Computed values

When the band of the antisymmetric C-H stretch of CH3 bonded to N (4 modes per cell) at the reacting site after the step SiMe3(NMe2) → SiMe3* + NMe2* on bare AlN(10-10) (A_cell = 0.9 nm²) is calculated with r2SCAN+rVV10 (remark: the product may have lower forms), the harmonic wavenumber (intensity-weighted mean) is 2964 cm-1, the anharmonic wavenumber (Morse estimate) is 2823 cm-1 and the harmonic wavenumber with D in place of H is 2193 cm-1.